## pristine W(110), tricarbonyl(trimethylenemethane)ruthenium adsorbed, 1.13 nm² supercell
r2SCAN+rVV10 results
remark: the adsorbed molecule has a nearly broken bond
d_min(C_molecule–W_surface): 2.08 Å
d_min(O_molecule–W_surface): 2.01 Å
d_min(H_molecule–W_surface): 2.01 Å
maximum Ru-C bond elongation upon adsorption: 74 %
Bader net charge of the adsorbate: -3.31 e